Simulation summary

Task: estimate the r2SCAN+U+V result for perovskite RbMnF3 (space group Pm-3m) (element: Mn).
Answer: average linear-response Hubbard U (r2SCAN) 4.98 eV and mean linear-response V (metal–ligand, r2SCAN) 1.51 eV

Task: estimate the r2SCAN+U+V result for AgFeCl3 (space group Cc) (element: Fe).
Answer: average linear-response Hubbard U (r2SCAN) 5.57 eV and mean linear-response V (metal–ligand, r2SCAN) 0.23 eV

Task: estimate the r2SCAN+U+V result for AlCrVS4 (space group Pmc21) (element: Cr).
Answer: average linear-response Hubbard U (r2SCAN) 5.59 eV and mean linear-response V (metal–ligand, r2SCAN) 0.30 eV

Task: estimate the r2SCAN+U+V result for CuFeO(AsO4) (space group C2/c) (element: Fe).
Answer: average linear-response Hubbard U (r2SCAN) 5.45 eV and mean linear-response V (metal–ligand, r2SCAN) 1.04 eV

Task: estimate the r2SCAN+U+V result for cubic Mo₂RbF₇ (space group Fm-3m) (element: Mo).
Answer: average linear-response Hubbard U (r2SCAN) 4.12 eV and mean linear-response V (metal–ligand, r2SCAN) 1.38 eV

Task: estimate the r2SCAN+U+V result for orthorhombic CrK₂Se₂ (space group Immm) (element: Cr).
Answer: average linear-response Hubbard U (r2SCAN) 5.71 eV and mean linear-response V (metal–ligand, r2SCAN) 0.24 eV

Q: What does r2SCAN+U+V give for tetragonal Os₂KO₅F (space group I4₁md) (element: Os)?
A: The average linear-response Hubbard U (r2SCAN) is 4.46 eV and the mean linear-response V (metal–ligand, r2SCAN) is 1.32 eV.

Q: What does r2SCAN+U+V give for LiMnBr3 (space group P6322) (element: Mn)?
A: The average linear-response Hubbard U (r2SCAN) is 4.45 eV and the mean linear-response V (metal–ligand, r2SCAN) is 0.05 eV.

Q: What does r2SCAN+U+V give for monoclinic CoNiF₆ (space group P2₁/c) (element: Ni)?
A: The average linear-response Hubbard U (r2SCAN) is 7.94 eV and the mean linear-response V (metal–ligand, r2SCAN) is 1.31 eV.

Q: What does r2SCAN+U+V give for rhombohedral vanadium(III) fluoride (space group R-3c) (element: V)?
A: The average linear-response Hubbard U (r2SCAN) is 5.47 eV and the mean linear-response V (metal–ligand, r2SCAN) is 1.36 eV.

Q: What does r2SCAN+U+V give for monoclinic TcMnF₆ (space group P2/c) (element: Mn)?
A: The average linear-response Hubbard U (r2SCAN) is 6.15 eV and the mean linear-response V (metal–ligand, r2SCAN) is 1.41 eV.